First-principles data

Pt in bcc Mo at the Σ = 3 symmetric tilt boundary, GB plane (111), rotation axis [1$\bar{1}$0] (solute concentration at the boundary of 1 atom/0.69 nm²) was studied in DFT-r2SCAN (remark: only its sign was checked against measurements), where its Rice-Wang ΔW$_{sep}$ per solute, no solute migration to a better surface site after cleavage (< 0 embrittling) equals 0.12 eV and its areal change in separation energy caused by the solute, with no solute rearrangement to other sites on the fracture surface equals 0.03 J m⁻².